First-principles data

r2SCAN on HSE06 geometries run on zinc oxide, manganese dopant on a zinc site (Mn_Zn), charge +2, spin 3/2, about Cs symmetry, nucleus: Zn with 4 O at 1.93 to 2.13 Å, 3.32 Å from the atom with the most spin, mean of 2 alike finished: quadrupole coupling constant of ⁶⁷Zn = 24.8 MHz, ∫(ρ↑ − ρ↓) dV over the atom's Voronoi cell = 0.005 electrons
HSE06 run on IGZO (P2/m), magnesium dopant on a zinc site adjacent to zinc on the gallium site (Mg_Zn–Zn_Ga), Ga and Zn ordered in rows, charge 0, spin 1/2, about C1 symmetry, nucleus: Zn with 4 O at 1.94 to 1.99 Å, part of the defect, 2.54 Å from the atom with the most spin finished: quadrupole coupling constant of ⁶⁷Zn = 6.01 MHz, quadrupolar asymmetry parameter η_Q = 0.19, ∫(ρ↑ − ρ↓) dV over the atom's Voronoi cell = 0.007 electrons, s-projected spin magnetization within the atom's PAW sphere = -0.005 electrons, p-projected spin magnetization within the atom's PAW sphere = -0.006 electrons, atomic d spin population ρ_d (PAW sphere) = 0.019 electrons